Formula & Space group & Case & Functional & Mean atomic volume [Å³/atom] \\
\hline
Hf4CN3 & No. 65 & +2% biaxial strain in the (100) plane & PET-OMAD-S (machine-learned potential) & 11.9 \\